Calculated properties

α-bismuth selenide by r2SCAN+rVV10 → magnetization M 0.00 μB/atom